Computed values

With DFT (r2SCAN), we obtain for the (11-20) surface of Au2AgCuIn in R3m (5.9 Å film) a mean distance to the closest neighbouring atom of 2.610 angstrom, a film thickness t from the outermost nuclear positions of 5.829 angstrom and a smallest interatomic separation of 2.428 angstrom. Calculations on an Al-on-Sn substitution in tetragonal ordered Sn0.125Ge0.625Si0.25 in I-4, No. 82 (1 in 5) with DFT (r2SCAN) yield a lattice parameter a of 5.705 angstrom, a lattice parameter c of 11.37 angstrom, an average distance from the dopant site to its 4 nearest neighbors of 2.473 angstrom and a relative change in volume per atom of -0.916 %. Calculations on neutral antisite Co on the Ni sublattice in tetragonal RhCo2Ni in P4mm, No. 99 (32-atom cell) with DFT (r2SCAN) yield an average outward movement of the atoms coordinating the defect site of 0.004 angstrom and a maximum host-atom displacement of 0.027 angstrom. Calculations on a neutral Mn-on-Mg antisite in MgMn2Te4 in I41/amd (28-atom cell) with DFT (r2SCAN) yield an average outward movement of the atoms coordinating the defect site of -0.065 angstrom and a maximum host-atom displacement of 0.067 angstrom. With MACE-MPA-0 (machine-learned potential), we obtain for a Ni-on-Pd substitution in hexagonal Y2PdAs2 in P63mc, No. 186 (1 in 8) a substitution energy of 0.23 eV. With HISS+SOC, we obtain for monoclinic Ag2CdGeSe2Te2 in C2, No. 5 a calculated width of the largest electronic gap close to E_F of 0.965 eV and a calculated HOMO-LUMO gap of 0.965 eV. With hybrid DFT (HSE06), we obtain for corundum (alumina) a calculated width of the largest electronic gap close to E_F of 8.137 eV and a calculated HOMO-LUMO gap of 8.137 eV. In experiments on it, the band gap is 8.8 eV (α, 300 K). Calculations on Pb substituting for In (site 3 of 6) in In6AlAs4Sb3 in Cm (1 in 18) with r²SCAN+rVV10 (remark: doubtful) yield a substitution energy of 1.16 eV.